Calculated properties

1. pristine Co(0001), surface Co atom (bonded to 9 Co, and to In of the adsorbate; level with the adsorbate-free surface's top heavy atom; one of 3 alike) beside reacted InMe3 (split into CH3In (on Co) and 2 × CH3 (on Co)), at a coverage of 1.19/nm²: RPBE ΔSCF on r²SCAN+rVV10 geometries (remark: its lab check passed, but had no case like this; other products may be lower; about the mean of a spin-split line) Co 2p3/2 binding energy shift relative to the substrate peak -0.18 eV
2. clean CoSi$_2$(111) surface with Si–Co–Si trilayer termination, surface Co atom (bonded to H and 7 Si; 0.5 Å below the adsorbate-free surface's top heavy atom; one of 2 alike) beside reacted trisilylamine (split into H7NSi3 (on Co and Si), H (on Co) and H (on Co and Si)), at a coverage of 0.91/nm²: PBEsol ΔSCF on r²SCAN+rVV10 geometries (remark: its lab check passed, but had no case like this; other products may be lower) Co 2p3/2 binding energy shift relative to the substrate peak -0.02 eV